| Formula | Symmetry | Case | Method | Remark | Result |
|---|---|---|---|---|---|
| corundum (Al2O3) | - | gallium-germanium pair (Ga_Al–Ge_Al), charge +1, atom: Ge with 6 O at 1.86 to 1.95 Å, part of the defect | r2SCAN ΔSCF | such values missed their lab check | core-level Ge 2p binding-energy shift (relative to Ge on Al's site at charge +1) -0.05 eV; initial-state part of the Ge 2p shift (relative to Ge on Al's site at charge +1) -0.04 eV; final-state (screening) part of the Ge 2p shift (relative to Ge on Al's site at charge +1) -0.01 eV |
| amorphous InZnO_x (In/Zn = 1/3) | - | Zn atom (bonded to 4 O; 3.37 Å from the defect) at interstitial H (charge +1; as a hydroxyl; nearest metals Zn at 2.4 Å, In at 2.5 Å, Zn at 2.5 Å, In at 2.6 Å and Zn at 3.0 Å) | LAK on r2SCAN geometries | such values missed their lab check; a learned potential made the glass | quadrupole coupling C_Q of ⁶⁷Zn -10.8 MHz |
| Al3Ti | I4/mmm, No. 139 | vacancy-assisted beryllium migration, occupying the Al lattice site, associated with a missing Al atom | RPBE on r2SCAN geometries | the same calculation in r2SCAN missed its lab check | activation energy of diffusion at a fixed vacancy concentration 1.01 eV |
| bilayer of a-Al2O3 on top of a-In3GaZn2O8 | - | Al atom (bonded to 5 O at 1.73 to 2.01 Å; 3.6 Å from the defect's centre; 2.1 Å into the amorphous Al2O3 from the interface) at an O vacancy with added S (charge +6; 1.1 Å into the amorphous In3GaZn2O8 from the interface) in a stack | r2SCAN ΔSCF on HSE06 geometries | atoms' shifts narrowly missed their lab check; one small model of the interface; includes a wider rearrangement of the stack; an unsure alignment; atoms move off their sites; the passivant doesn't stay bonded at the defect; the frozen core made Al's shifts 12% off in test molecules | core-level Al 2p binding-energy shift (relative to the mean line inside the amorphous Al2O3 without the defect) 2.25 eV |
| interstitial H near the interface of SiO2 on relaxed Si0.75Ge0.25(001) | - | 8.6 Å into Si0.75Ge0.25 from interface 1, Si coordination 2 (charge +1) and 1 (charge -1) | r2SCAN meta-GGA | one site in one model; its depth differs with its charge; the same calculation in HSE06 missed its lab check | effective correlation energy U (charge 0) -0.33 eV |
| gaseous TaF5(OH2) | - | name: aquapentafluorotantalum | G0W0@ωB97X-D3(BJ)//ωB97X-D3(BJ) | not checked against measurements | binding energy of occupied level 13 (counted from the highest, with levels of like energy grouped) 36.8 eV |
| MoC | P-6m2 | dissolved Si, rich limits set by the pure elements or spontaneous vacancies, ignoring other compounds | PBEsol on r2SCAN geometries | the same calculation in r2SCAN missed its lab check | equilibrium activation energy of diffusion by Mo vacancies, from its most stable site (Mo-rich) 10.12 eV; equilibrium activation energy of diffusion by C vacancies, from its most stable site (Mo-rich) 3.87 eV; equilibrium activation energy of diffusion by Mo vacancies, from its most stable site (C-rich) 8.77 eV; equilibrium activation energy of diffusion by C vacancies, from its most stable site (C-rich) 4.32 eV |
| a free-standing (101) film of 6 cation layers cut from tetragonal (P42/nmc) HfO2 | - | indexed on a 3.6 × 3.6 × 5.2 Å cell, with 2 H2O taken up on each face, doped with 2 La for Hf and 1 O vacancy per 45 Å² cell, dopants in the outermost cation layer at the face with the lower vacuum level before doping | r2SCAN+rVV10 | not checked against measurements; includes the doped film's leaving its phase; includes a lasting rearrangement of the host; sensitive to the arrangement of H; the k-mesh can miss a band edge | ionisation energy (face with the higher vacuum level before doping) 6.92 eV; ionisation energy (face with the lower vacuum level before doping) 4.45 eV; electron affinity (face with the higher vacuum level before doping) 3.50 eV; electron affinity (face with the lower vacuum level before doping) 1.03 eV; calculated band gap (counting any surface states) 3.42 eV |
| the reaction Zr(CH3)2Cp2* → Zr(CH3)Cp2* + CH3* on Si-terminated ZrSi2(021) (axes c < a < b) | - | - | optB88-vdW//rev-vdW-DF2 | the same calculation in rev-vdW-DF2 missed its lab check; the saddle is mainly another motion than the bond's breaking | activation barrier from the adsorbed reactant 0.64 eV; energy of the transition state relative to the gas-phase reactant -0.64 eV |
| bare Cu(111) | - | band of the Mo-Cl stretch of Cl bonded to Mo (one mode per cell) at the reacting site after the step MoO2Cl2 → MoO2Cl* + Cl*, 0.9 nm² cell | rev-vdW-DF2 | the product may have lower forms | mean length of the stretching bonds 2.265 Å |
| MoI4 on Mo(110) with 10.7 preadsorbed CO per nm² | - | supercell area of 1.12 nm² | rev-vdW-DF2 | an adsorbed state may be short-lived; it may split as it lands; a ligand has nearly left the adsorbed molecule | net Bader charge on the adsorbate 0.74 e; work function change on adsorption -1.05 eV; highest harmonic wavenumber of the adsorbate 272 cm-1 |
| Si at the fcc Al Σ19(331)[1-10] symmetric tilt grain boundary | - | area per solute atom of 0.87 nm² | RPBE | the same calculation in r2SCAN missed its lab check | segregation energy from a substitutional site in bulk Al (negative if bound) (most stable site) -0.25 eV |
| Al-site-doped AlAs (F-43m) with 6.8×10²⁰ Sn atoms per cm³ (3.12% of that sublattice) | - | periodic dopants in the neutral charge state, lattice vectors of the r2SCAN-relaxed undoped host | r2SCAN meta-GGA | not checked against measurements | mean linear lattice strain if the cell were freed 0.231 %; linear lattice strain per dopant density 3.38 Å³; calculated change in the band gap from the dopants' lattice strain alone 0.010 eV |
| breaking of the Si-N bond of the SiN_x model cluster Si(NH2)3-NHSiF3 by the HF/H3O⁺ pair in water | - | associative mechanism, 3 additional explicit waters, preformed etchant complex at 1 mol/L | ωB97M-V/SMD//B3LYP-D4 | this method missed its lab check | electronic energy of the first intermediate relative to the separated reactants (adduct) -137.8 kJ/mol; electronic energy of the second transition state relative to the separated reactants (2 H transfers) -136.2 kJ/mol; electronic energy of the second intermediate relative to the separated reactants (adduct) -195.2 kJ/mol; electronic energy of the third transition state relative to the separated reactants (Si-O forms) -162.3 kJ/mol |
| diffusion of the pair of substitutional B and a vacancy on Si sites along the Σ5 (310)[001] symmetric tilt grain boundary in fluorite NiSi2 | - | - | RPBE | not checked against measurements; a lower path may exist | migration barrier (along [001]) 1.59 eV |
| amorphous In-Ga-Zn oxide (In:Ga:Zn = 2:3:1) | - | O atom (bonded to 1 In, 1 Ga and 2 Zn; 2.70 Å from the defect) at an O vacancy (charge +2; the missing O was bonded to 2 In, 1 Ga and 1 Zn; nearest metals In at 2.0 Å, Zn at 2.0 Å, In at 2.4 Å, Ga at 2.6 Å and Ga at 3.6 Å) | HSE06 on r2SCAN geometries | such values missed their lab check; a learned potential made the glass | quadrupole coupling C_Q of ¹⁷O 4.35 MHz |
| InGaZnO4 in a low-density amorphous state at 4.75 g/cm³ | - | O atom (neighbours Zn at 1.88 Å (which has 3 O), Zn at 1.95 Å (4 O), In at 2.10 Å (3 O); 4.09 Å from the defect) at an O vacancy holding one H (charge 0; as H on metal; the missing O was bonded to 2 In and 1 Zn; nearest metals In at 2.1 Å, Zn at 2.2 Å, In at 2.4 Å, Ga at 3.1 Å and Ga at 3.8 Å) | HSE06 on r2SCAN geometries | not checked against measurements; a learned potential made the glass; it may ionize in a larger cell; this form is never the stable one in HSE06 | isotropic ¹⁷O hyperfine coupling -98.0 MHz; principal ¹⁷O hyperfine value (smallest in size) -83.0 MHz; principal ¹⁷O hyperfine value (middle in size) -84.0 MHz; principal ¹⁷O hyperfine value (largest in size) -127 MHz |
| Zn at the Σ7 (321)[-111] symmetric tilt grain boundary in fcc Rh | - | one solute atom per 0.81 nm² | r2SCAN meta-GGA | this method missed its lab check | segregation energy from a substitutional site in bulk Rh (negative if bound) (most stable site) -0.14 eV |
| monoclinic HfO2 | P21/c | Ba on Hf's site next to interstitial Cu, charge 0, spin 1/2, about C1 symmetry, nucleus: Hf with 7 O at 2.05 to 2.30 Å, 3.8 Å from the atom with the most spin | r2SCAN on HSE06 geometries | hardly checked against measurements for such a metal; the isotropic part lacks core polarization | isotropic ¹⁷⁷Hf hyperfine coupling a 4.97 MHz; axial ¹⁷⁷Hf hyperfine coupling b (A∥ = a + 2b) 1.11 MHz |
| amorphous Ga-Zn oxide (Ga:Zn = 5:1) | - | Ga atom (with a share of the trapped electrons; neighbours O at 1.83, 1.90 and 1.95 Å; nearest metal Ga at 2.43 Å; 3.82 Å from the defect) at interstitial H (charge -1; as a hydroxyl; nearest metals Ga at 2.4 Å, Ga at 2.5 Å, Ga at 2.8 Å, Ga at 3.0 Å and Ga at 3.2 Å) | HSE06 ΔSCF on r2SCAN geometries | not checked against measurements; a learned potential made the glass; metals trap two of the electrons; includes a lasting rearrangement of the glass; without the cell's charged background, about 0.2 eV higher per unit of positive charge | core-level Ga 2p binding-energy shift (relative to its element's mean in the defect-free film) -1.06 eV |
| baddeleyite (ZrO2) | - | carbon-germanium pair (C_O–Ge_Zr), charge state -2, 4-fold coordinated O site, C1 symmetry | r2SCAN meta-GGA | - | bond length C-Ge (at the defect) 1.887 Å; net spin moment 0 μB |
| [Zr(C2H5O2)(OH)(H2O)5]²⁺(aq) | - | distorted capped octahedral, singlet, ligand bound by 1 alcohol O, protonated at alcohol O; ligand, in any protonation state: ethylene glycol | ωB97M-V/SMD//B3LYP-D4 with no outer waters | - | Wiberg bond order from Zr to the ligand's alcohol O 1.03; Wiberg bond order from Zr to hydroxide 0.90; lowest Wiberg bond order from Zr to water 0.26; highest Wiberg bond order from Zr to water 0.36 |
| N diffusion along the Σ5 (210)[001] symmetric tilt grain boundary in fcc Ag | - | - | r2SCAN meta-GGA | this method missed its lab check | energy of the substitutional N above the most stable state of N there 0.26 eV; energy of the interstitial N above the most stable state of N there 0.00 eV |
| SiO2 | P3121 | cleavage on the (10-10) plane, α-quartz structure, a corrugated cut whose sides interlock by 1.15 Å, with O outermost on both sides | PBEsol on rescaled r2SCAN geometries | not checked against measurements; the slab may have begun to change phase, so it may depend on the thickness; may depend on the slab's thickness | relaxed work of separation (both faces together, in the 1×1 cell) 2.90 J/m² |